{"compound": "CsK₄CuO₂S", "space_group": "No. 123", "method": "DFT-PBEsol", "energy of formation [eV per atom]": -1.07}
{"compound": "Zn2HgAsI3", "space_group": "Pm", "method": "DFT-r2SCAN", "energy of formation [eV per atom]": -0.55}
{"compound": "YTi₂Ga₄", "space_group": "No. 139", "method": "DFT (LDA)", "remark": "doubtful: it includes the strain energy of another functional's geometry", "energy of formation [eV per atom]": -0.61}
{"compound": "VTi₃C₂Si₂", "space_group": "No. 25", "method": "optB86b-vdW", "remark": "doubtful: it includes the strain energy of another functional's geometry", "energy of formation [eV per atom]": -0.33}
{"compound": "BiSbOS2", "space_group": "P4/nmm", "method": "r2SCAN+rVV10", "remark": "doubtful: it includes the strain energy of another functional's geometry", "energy of formation [eV per atom]": -0.80}
{"compound": "Cu₂MgSiO₄", "space_group": "No. 12", "method": "DFT-r2SCAN", "energy of formation [eV per atom]": -1.99}
{"compound": "Mg2CoAg", "space_group": "P4/mmm", "method": "DFT (LDA)", "energy of formation [eV per atom]": -0.01}
{"compound": "InGa2P3", "space_group": "C222", "method": "DFT-HSE06", "remark": "doubtful: it includes the strain energy of another functional's geometry", "energy of formation [eV per atom]": -0.44}